Crystal	Space group	Case	Theory	Work function [eV]
Sc2PtSn (110)	No. 123	6.9 Å thick film	DFT (PBEsol)	3.79